Simulation summary

GW (G0W0@r²SCAN) predicts that wurtz-stannite Cu<sub>2</sub>CdSiS<sub>4</sub> (+0.75% uniaxial strain along [010]) (remark: doubtful: the differences between the cells may be largely numerical noise or rounding) has a computed smallest direct gap of 1.910 eV. As measured, unstrained Cu2CdSiS4 (orthorhombic, Pmn21) has a band gap of 2.45 eV.
SCAN+rVV10 predicts that cubic barium hexafluorostannate (space group Fm-3m) has an energy of formation of -3.29 eV per atom.